near-interface Si dangling bond with three O back-bonds at SiO2/Si(110), 4.3 Å into the amorphous SiO2 from interface 2, total charge 0, reaction: Si• + HCl → Si-Cl + H by r2SCAN+rVV10 (remark: one path at one site in one model; the path dips below its end; not checked against measurements) -> energy of the final state relative to the neutral dangling bond alone and HCl in the gas -0.53 eV